First-principles data

amorphous oxide with a metal composition of In:Ga:Zn = 5:1:6, In atom (bonded to 6 O; to 7 O without the defect; 3.96 Å from the defect) at an O vacancy holding one H (charge -1; as H on metal; the missing O was bonded to 1 In and 3 Zn; nearest metals Zn at 1.6 Å, Zn at 1.8 Å, In at 2.0 Å, Zn at 2.2 Å and Zn at 3.1 Å) / r2SCAN meta-GGA (remark: not checked against measurements; a learned potential made the glass; it may ionize in a larger cell; metals trap two of the electrons, and in HSE06 such forms are almost never as stable as charge +1; without the cell's charged background, about 0.2 eV higher per unit of positive charge; with the core hole its sign may differ) / initial-state In 1s binding-energy shift (relative to its element's mean in the defect-free film): -0.05 eV / initial-state In 1s binding-energy shift (relative to the same atom without the defect): -0.07 eV
a-InGaZnO4 cooled at a rate of 3 × 10¹² K/s, In atom (bonded to 5 O; 2.86 Å from the defect) at interstitial H (charge -1; as H on metal; nearest metals Zn at 1.6 Å, Zn at 1.7 Å, Ga at 2.7 Å, In at 2.9 Å and In at 3.3 Å) / r2SCAN meta-GGA (remark: not checked against measurements; a learned potential made the glass; usually not the lowest form at this charge; without the cell's charged background, about 0.2 eV higher per unit of positive charge; with the core hole its sign may differ) / initial-state In 1s binding-energy shift (relative to its element's mean in the defect-free film): -0.17 eV / initial-state In 1s binding-energy shift (relative to the same atom without the defect): -0.15 eV
amorphous oxide with a metal composition of In:Ga:Zn = 1:2:1, In atom (with a share of the trapped electrons; neighbours O at 2.09, 2.12 and 2.21 Å; nearest metal Ga at 2.56 Å; 6.19 Å from the defect) at interstitial H (charge -1; as a hydroxyl; nearest metals Zn at 2.3 Å, Ga at 2.4 Å, Zn at 2.9 Å, In at 2.9 Å and Ga at 3.0 Å) / r2SCAN meta-GGA (remark: not checked against measurements; a learned potential made the glass; metals trap two of the electrons, and in HSE06 such forms are almost never as stable as charge +1; includes a lasting rearrangement of the glass; without the cell's charged background, about 0.2 eV higher per unit of positive charge; with the core hole its sign may differ) / initial-state In 1s binding-energy shift (relative to its element's mean in the defect-free film): 0.28 eV / initial-state In 1s binding-energy shift (relative to the same atom without the defect): 0.48 eV
amorphous oxide with a metal composition of In:Ga:Zn = 1:3:6, In atom (bonded to 4 O; to 5 O without the defect; 2.84 Å from the defect) at an O vacancy holding one H (charge +1; as H on metal; the missing O was bonded to 1 In, 1 Ga and 2 Zn; nearest metals Ga at 1.9 Å, Zn at 2.0 Å, Zn at 2.4 Å, In at 2.8 Å and Zn at 3.6 Å) / r2SCAN meta-GGA (remark: not checked against measurements; a learned potential made the glass; without the cell's charged background, about 0.2 eV higher per unit of positive charge; with the core hole its sign may differ) / initial-state In 1s binding-energy shift (relative to its element's mean in the defect-free film): 0.49 eV / initial-state In 1s binding-energy shift (relative to the same atom without the defect): 0.21 eV
a-InZnO (In:Zn = 1:5), In atom (with a share of the trapped electrons; neighbours O at 2.10, 2.14, 2.17 and 2.18 Å; nearest metal Zn at 2.79 Å; 4.47 Å from the defect) at interstitial H (charge -1; as a hydroxyl; nearest metals Zn at 2.3 Å, Zn at 2.3 Å, In at 2.5 Å, Zn at 2.6 Å and Zn at 2.6 Å) / r2SCAN meta-GGA (remark: not checked against measurements; a learned potential made the glass; it may ionize in a larger cell; metals trap two of the electrons, and in HSE06 such forms are almost never as stable as charge +1; includes a lasting rearrangement of the glass; without the cell's charged background, about 0.2 eV higher per unit of positive charge; with the core hole its sign may differ) / initial-state In 1s binding-energy shift (relative to its element's mean in the defect-free film): 0.12 eV / initial-state In 1s binding-energy shift (relative to the same atom without the defect): 0.28 eV
amorphous oxide with a metal composition of In:Ga:Zn = 4:1:1, In atom (with a share of the trapped electrons; neighbours O at 2.10, 2.11, 2.11, 2.15 and 2.53 Å; nearest metal In at 2.88 Å; 6.21 Å from the defect) at interstitial H (charge -1; as a hydroxyl; nearest metals Zn at 2.2 Å, In at 2.4 Å, In at 2.6 Å, Ga at 2.7 Å and Zn at 3.2 Å) / r2SCAN meta-GGA (remark: not checked against measurements; a learned potential made the glass; the structure isn't a minimum in HSE06; metals trap two of the electrons, and in HSE06 such forms are almost never as stable as charge +1; includes a lasting rearrangement of the glass; without the cell's charged background, about 0.2 eV higher per unit of positive charge; with the core hole its sign may differ) / initial-state In 1s binding-energy shift (relative to its element's mean in the defect-free film): 0.12 eV / initial-state In 1s binding-energy shift (relative to the same atom without the defect): 0.40 eV
amorphous oxide with a metal composition of In:Ga:Zn = 1:1:4, In atom (bonded to 5 O; 3.67 Å from the defect) at interstitial H (charge -1; as H on metal; nearest metals Zn at 1.7 Å, In at 1.8 Å, Zn at 2.6 Å, Ga at 3.2 Å and Zn at 3.2 Å) / r2SCAN meta-GGA (remark: not checked against measurements; a learned potential made the glass; usually not the lowest form at this charge; without the cell's charged background, about 0.2 eV higher per unit of positive charge; with the core hole its sign may differ) / initial-state In 1s binding-energy shift (relative to its element's mean in the defect-free film): 0.29 eV / initial-state In 1s binding-energy shift (relative to the same atom without the defect): -0.06 eV
a-InZnO (In:Zn = 1:2), In atom (with a share of the trapped electrons; neighbours O at 2.18, 2.20, 2.28 and 2.43 Å; nearest metal Zn at 2.93 Å; 1.95 Å from the defect) at an O vacancy (charge 0; the missing O was bonded to 1 In and 3 Zn; nearest metals In at 1.9 Å, Zn at 2.0 Å, Zn at 2.5 Å, Zn at 2.6 Å and Zn at 3.3 Å) / r2SCAN meta-GGA (remark: not checked against measurements; a learned potential made the glass; the structure isn't a minimum in HSE06; includes a lasting rearrangement of the glass; with the core hole its sign may differ) / initial-state In 1s binding-energy shift (relative to its element's mean in the defect-free film): 0.23 eV / initial-state In 1s binding-energy shift (relative to the same atom without the defect): 0.12 eV
amorphous oxide with a metal composition of In:Ga:Zn = 4:2:3, In atom (bonded to 5 O; 3.90 Å from the defect) at an O vacancy holding two H (charge 0; as two H on metals; the missing O was bonded to 3 In and 1 Zn; nearest metals Zn at 2.1 Å, In at 2.2 Å, In at 2.3 Å, In at 2.5 Å and Zn at 3.1 Å) / r2SCAN meta-GGA (remark: not checked against measurements; a learned potential made the glass; with the core hole its sign may differ) / initial-state In 1s binding-energy shift (relative to its element's mean in the defect-free film): -0.01 eV / initial-state In 1s binding-energy shift (relative to the same atom without the defect): 0.03 eV
a-InGaO (In:Ga = 3:1), In atom (bonded to 6 O; 3.71 Å from the defect) at an O vacancy holding one H (charge +1; as H on metal; the missing O was bonded to 3 In and 1 Ga; nearest metals In at 2.0 Å, In at 2.2 Å, In at 2.3 Å, Ga at 2.9 Å and In at 3.7 Å) / r2SCAN meta-GGA (remark: not checked against measurements; a learned potential made the glass; without the cell's charged background, about 0.2 eV higher per unit of positive charge; with the core hole its sign may differ) / initial-state In 1s binding-energy shift (relative to its element's mean in the defect-free film): -0.01 eV / initial-state In 1s binding-energy shift (relative to the same atom without the defect): -0.09 eV
amorphous In-Ga-Zn oxide (In:Ga:Zn = 10:1:1), In atom (bonded to 6 O; 3.31 Å from the defect) at an O vacancy (charge +2; the missing O was bonded to 4 In; nearest metals In at 2.1 Å, In at 2.3 Å, In at 2.7 Å, In at 2.9 Å and In at 3.2 Å) / r2SCAN meta-GGA (remark: not checked against measurements; a learned potential made the glass; without the cell's charged background, about 0.2 eV higher per unit of positive charge; with the core hole its sign may differ) / initial-state In 1s binding-energy shift (relative to its element's mean in the defect-free film): -0.14 eV / initial-state In 1s binding-energy shift (relative to the same atom without the defect): -0.16 eV
a-InZnO (In:Zn = 2:1), In atom (bonded to 5 O; 3.90 Å from the defect) at interstitial H (charge +1; as a hydroxyl; nearest metals Zn at 2.3 Å, In at 2.6 Å, In at 2.7 Å, In at 2.8 Å and In at 2.8 Å) / r2SCAN meta-GGA (remark: not checked against measurements; a learned potential made the glass; without the cell's charged background, about 0.2 eV higher per unit of positive charge; with the core hole its sign may differ) / initial-state In 1s binding-energy shift (relative to its element's mean in the defect-free film): 0.00 eV / initial-state In 1s binding-energy shift (relative to the same atom without the defect): 0.13 eV
amorphous oxide with a metal composition of In:Ga:Zn = 2:1:1, In atom (neighbours O at 2.08, 2.09, 2.12, 2.17 and 2.22 Å; nearest metal Zn at 3.02 Å; 2.47 Å from the defect) at an O vacancy (charge +2; the missing O was bonded to 2 In and 2 Ga; nearest metals In at 2.2 Å, In at 2.5 Å, Ga at 2.5 Å, Ga at 2.6 Å and In at 3.0 Å) / r2SCAN meta-GGA (remark: not checked against measurements; a learned potential made the glass; includes a lasting rearrangement of the glass; without the cell's charged background, about 0.2 eV higher per unit of positive charge; with the core hole its sign may differ) / initial-state In 1s binding-energy shift (relative to its element's mean in the defect-free film): 0.18 eV / initial-state In 1s binding-energy shift (relative to the same atom without the defect): 0.49 eV
amorphous oxide with a metal composition of In:Ga:Zn = 1:1:2, In atom (with a share of the trapped electrons; neighbours O at 2.15, 2.16 and 2.24 Å; nearest metal In at 2.87 Å; 3.95 Å from the defect) at interstitial H (charge -1; as a hydroxyl; nearest metals Zn at 2.5 Å, Zn at 2.6 Å, Ga at 2.9 Å, In at 3.4 Å and Ga at 3.5 Å) / r2SCAN meta-GGA (remark: not checked against measurements; a learned potential made the glass; metals trap two of the electrons, and in HSE06 such forms are almost never as stable as charge +1; without the cell's charged background, about 0.2 eV higher per unit of positive charge; with the core hole its sign may differ) / initial-state In 1s binding-energy shift (relative to its element's mean in the defect-free film): 0.32 eV / initial-state In 1s binding-energy shift (relative to the same atom without the defect): 0.03 eV
amorphous In2O3, In atom (bonded to 6 O; 3.76 Å from the defect) at an O vacancy holding one H (charge +1; as H on metal; the missing O was bonded to 4 In; nearest metals In at 1.9 Å, In at 2.2 Å, In at 2.3 Å, In at 2.5 Å and In at 3.7 Å) / r2SCAN meta-GGA (remark: not checked against measurements; a learned potential made the glass; without the cell's charged background, about 0.2 eV higher per unit of positive charge; with the core hole its sign may differ) / initial-state In 1s binding-energy shift (relative to its element's mean in the defect-free film): 0.08 eV / initial-state In 1s binding-energy shift (relative to the same atom without the defect): 0.09 eV
amorphous oxide with a metal composition of In:Ga:Zn = 2:1:2, In atom (neighbours O at 2.14, 2.16, 2.16, 2.23 and 2.27 Å; H at 1.92 Å; nearest metal Zn at 3.08 Å; 1.92 Å from the defect) at an O vacancy holding one H (charge -1; as H on metal; the missing O was bonded to 2 In and 2 Zn; nearest metals Zn at 2.0 Å, In at 2.1 Å, In at 2.3 Å, Zn at 2.4 Å and Ga at 2.7 Å) / r2SCAN meta-GGA (remark: not checked against measurements; a learned potential made the glass; it may ionize in a larger cell; metals trap two of the electrons, and in HSE06 such forms are almost never as stable as charge +1; without the cell's charged background, about 0.2 eV higher per unit of positive charge; with the core hole its sign may differ) / initial-state In 1s binding-energy shift (relative to its element's mean in the defect-free film): 0.35 eV / initial-state In 1s binding-energy shift (relative to the same atom without the defect): 0.34 eV
amorphous oxide with a metal composition of In:Ga:Zn = 2:3:1, In atom (bonded to 6 O; to 5 O without the defect; 2.89 Å from the defect) at interstitial H (charge -1; as a hydroxyl; nearest metals Ga at 2.5 Å, Ga at 2.6 Å, Ga at 2.6 Å, In at 2.9 Å and In at 2.9 Å) / r2SCAN meta-GGA (remark: not checked against measurements; a learned potential made the glass; it may ionize in a larger cell; metals trap two of the electrons, and in HSE06 such forms are almost never as stable as charge +1; without the cell's charged background, about 0.2 eV higher per unit of positive charge; with the core hole its sign may differ) / initial-state In 1s binding-energy shift (relative to its element's mean in the defect-free film): 0.29 eV / initial-state In 1s binding-energy shift (relative to the same atom without the defect): 0.11 eV
amorphous In-Ga-Zn oxide (In:Ga:Zn = 3:1:1), In atom (bonded to 5 O; 3.51 Å from the defect) at an O vacancy holding one H (charge +1; as H on metal; the missing O was bonded to 1 In and 3 Zn; nearest metals Zn at 2.0 Å, Zn at 2.1 Å, Zn at 2.4 Å, In at 2.5 Å and In at 3.0 Å) / r2SCAN meta-GGA (remark: not checked against measurements; a learned potential made the glass; without the cell's charged background, about 0.2 eV higher per unit of positive charge; with the core hole its sign may differ) / initial-state In 1s binding-energy shift (relative to its element's mean in the defect-free film): 0.08 eV / initial-state In 1s binding-energy shift (relative to the same atom without the defect): -0.16 eV
amorphous In-Ga-Zn oxide (In:Ga:Zn = 5:1:3), In atom (bonded to 5 O; to 6 O without the defect; 2.41 Å from the defect) at an O vacancy (charge +2; the missing O was bonded to 3 In; nearest metals In at 2.1 Å, In at 2.4 Å, In at 2.5 Å, Ga at 3.1 Å and Zn at 3.5 Å) / r2SCAN meta-GGA (remark: not checked against measurements; a learned potential made the glass; without the cell's charged background, about 0.2 eV higher per unit of positive charge; with the core hole its sign may differ) / initial-state In 1s binding-energy shift (relative to its element's mean in the defect-free film): 0.18 eV / initial-state In 1s binding-energy shift (relative to the same atom without the defect): 0.60 eV
amorphous oxide with a metal composition of In:Ga:Zn = 3:2:1, In atom (bonded to 4 O; to 5 O without the defect; 3.04 Å from the defect) at an O vacancy holding two H (charge 0; as two H on metals; the missing O was bonded to 2 In, 1 Ga and 1 Zn; nearest metals Zn at 1.9 Å, Ga at 2.1 Å, In at 2.5 Å, In at 3.1 Å and In at 3.6 Å) / r2SCAN meta-GGA (remark: not checked against measurements; a learned potential made the glass; with the core hole its sign may differ) / initial-state In 1s binding-energy shift (relative to its element's mean in the defect-free film): 0.04 eV / initial-state In 1s binding-energy shift (relative to the same atom without the defect): -0.07 eV
a-InZnO (In:Zn = 5:1), In atom (bonded to 6 O; 3.60 Å from the defect) at an O vacancy (charge +2; the missing O was bonded to 3 In; nearest metals In at 2.0 Å, In at 2.3 Å, In at 2.7 Å, In at 3.2 Å and In at 3.3 Å) / r2SCAN meta-GGA (remark: not checked against measurements; a learned potential made the glass; without the cell's charged background, about 0.2 eV higher per unit of positive charge; with the core hole its sign may differ) / initial-state In 1s binding-energy shift (relative to its element's mean in the defect-free film): -0.06 eV / initial-state In 1s binding-energy shift (relative to the same atom without the defect): 0.17 eV
amorphous oxide with a metal composition of In:Ga:Zn = 2:2:1, In atom (bonded to 5 O; 3.27 Å from the defect) at interstitial H (charge -1; as a hydroxyl; nearest metals Zn at 2.5 Å, In at 2.7 Å, Zn at 2.7 Å, In at 3.0 Å and Ga at 3.1 Å) / r2SCAN meta-GGA (remark: not checked against measurements; a learned potential made the glass; metals trap two of the electrons, and in HSE06 such forms are almost never as stable as charge +1; without the cell's charged background, about 0.2 eV higher per unit of positive charge; with the core hole its sign may differ) / initial-state In 1s binding-energy shift (relative to its element's mean in the defect-free film): 0.14 eV / initial-state In 1s binding-energy shift (relative to the same atom without the defect): 0.04 eV
a-InZnO (In:Zn = 1:3), In atom (bonded to 5 O; 2.66 Å from the defect) at interstitial H (charge -1; as a hydroxyl; nearest metals In at 2.3 Å, Zn at 2.4 Å, Zn at 2.6 Å, In at 2.7 Å and Zn at 2.7 Å) / r2SCAN meta-GGA (remark: not checked against measurements; a learned potential made the glass; it may ionize in a larger cell; metals trap two of the electrons, and in HSE06 such forms are almost never as stable as charge +1; without the cell's charged background, about 0.2 eV higher per unit of positive charge; with the core hole its sign may differ) / initial-state In 1s binding-energy shift (relative to its element's mean in the defect-free film): 0.28 eV / initial-state In 1s binding-energy shift (relative to the same atom without the defect): 0.32 eV
a-InGaO (In:Ga = 1:1), In atom (bonded to 6 O; 3.42 Å from the defect) at interstitial H (charge -1; as a hydroxyl; nearest metals Ga at 2.5 Å, In at 2.6 Å, Ga at 2.8 Å, In at 3.2 Å and In at 3.3 Å) / r2SCAN meta-GGA (remark: not checked against measurements; a learned potential made the glass; metals trap two of the electrons, and in HSE06 such forms are almost never as stable as charge +1; without the cell's charged background, about 0.2 eV higher per unit of positive charge; with the core hole its sign may differ) / initial-state In 1s binding-energy shift (relative to its element's mean in the defect-free film): -0.28 eV / initial-state In 1s binding-energy shift (relative to the same atom without the defect): 0.15 eV